Simulation summary

- monoclinic La6CSe5 in C2/m, #12: r2SCAN+rVV10 absorption of a small sphere in water (400 to 700 nm) 13 μm²/μm³, absorption of a small sphere in water (700 to 1350 nm) 26 μm²/μm³